First-principles data

Ba4Bi2O9 (P21/c); DFT (r2SCAN); energy of formation -2.14 eV/atom
Mn2In2O7 (Fd-3m, No. 227); r2SCAN+U; volume 10.5 Å³/atom
BiSc3O6 (P21/c, No. 14); r2SCAN+rVV10; energy above competing phases 45 meV/atom
ScZrN (P3m1); DFT (r2SCAN); net moment 0.08 μB/atom
AuCrTiMoO6 (Pmn21); r2SCAN+U; energy of formation -2.14 eV/atom
PbO2 (Fm-3m, No. 225), (111) face; r2SCAN+rVV10; surface energy 0.85 J/m2
Hf3In2Ga (Pbcm, No. 57); DFT (r2SCAN); energy of formation -0.30 eV/atom
Pd6Sn2Ge (Pnma, No. 62); DFT (r2SCAN); energy of formation -0.50 eV/atom
DyV2O4 (I41md, No. 109); r2SCAN+U; density 6.37 g/cm³; energy above competing phases 107 meV/atom
ordered Be3As0.5P1.5 (P-3m1, No. 164), (10-10) face; DFT (r2SCAN); ionization energy 4.88 eV
Zr3PbC2 (P63/mmc, No. 194), spin-restricted; DFT (r2SCAN); density 8.32 g/cm³; cohesive energy 6.74 eV/atom; states at Fermi level 0.275 per eV per atom
Cu12Mo3O16(SO4)5 (Pm, No. 6); r2SCAN+U; volume 12.0 Å³/atom
Ni2Al2Si (P3m1); DFT (r2SCAN); bulk modulus 162 GPa
Na2Cd12Se2S13 (P1, No. 1); r2SCAN+rVV10; energy of formation -0.76 eV/atom
Na8CdIn6TiS16 (P2/m), start: r²SCAN; GW (G0W0@r2SCAN); calculated band gap 1.88 eV
Cr3W2O10 (P42nm, No. 102); r2SCAN+U; shear modulus 118 GPa; Young's modulus 304 GPa
MgCu2-type YNi2, (100) face, spin-restricted; DFT (r2SCAN); surface energy 1.57 J/m2
Rb3TlCu2Ti3Se8 (R-3m); DFT (r2SCAN); energy of formation -1.05 eV/atom
CuMg3SbF5 (P21, No. 4); r2SCAN+rVV10; energy of formation -2.89 eV/atom
Nb3Cu (Pm-3n, No. 223); DFT (r2SCAN); energy of formation 0.07 eV/atom
W5Be4B4 (I4/mmm, No. 139); DFT (r2SCAN); energy of formation -0.17 eV/atom
TiNi (P31m, No. 157); r2SCAN, harmonic; lowest optical phonon at Γ (negative if imaginary) by r2SCAN 78 cm⁻¹; highest phonon at Γ without the LO shift by r2SCAN 273 cm⁻¹; lowest phonon among the waves that double the cell (negative if imaginary) by r2SCAN 14 cm⁻¹; most imaginary phonon (negative, or 0 if there is none) by r2SCAN 0 cm⁻¹; top of the phonon spectrum by r2SCAN 306 cm⁻¹; mean phonon frequency by r2SCAN 176 cm⁻¹
ScAlNb2Te6 (P1, No. 1); r2SCAN+rVV10 (remark: the magnetic order is undecided); net moment 0.01 μB/atom
NbMn6AlC2 (Fm-3m, No. 225); DFT (r2SCAN); density 6.35 g/cm³; energy above competing phases 146 meV/atom; cohesive energy 4.56 eV/atom; states at Fermi level 0.32 per eV per atom
Fe2Ru3RhSn2 (Amm2, No. 38); DFT (r2SCAN); shear modulus 30 GPa; Young's modulus 85 GPa
TcTe2O6 (I4cm); DFT (r2SCAN); energy of formation -1.22 eV/atom
PaFe2Al (Fm-3m, No. 225); DFT (r2SCAN); volume 16.1 Å³/atom
BaMnO3 (P-6m2, No. 187); DFT (r2SCAN); energy of formation -2.62 eV/atom
Hf2CuSi3 (Pmmn, No. 59); DFT (r2SCAN); density 8.98 g/cm³; energy above competing phases 11 meV/atom; cohesive energy 5.70 eV/atom; states at Fermi level 0.21 per eV per atom
AuAl3S5 (P3m1, No. 156), spin-restricted; r2SCAN+rVV10; volume 19.0 Å³/atom
MgTi2Te4 (Fd-3m, No. 227), double counting: fixed, bands: pbesol, kelvin: 600; PBEsol+DMFT at 600 K with a fixed double counting, paramagnetic; paramagnet's gap by DMFT 0.0 eV; mass enhancement by DMFT 2.74; electronic heat capacity coefficient γ by DMFT, per formula unit 87.6 mJ/(mol K²); paramagnet's largest lasting local moment along one axis by DMFT 0.94 μB; largest instantaneous local moment along one axis by DMFT 1.64 μB
LaYAl2O6 (Imm2, No. 44); DFT (r2SCAN); energy of formation -3.60 eV/atom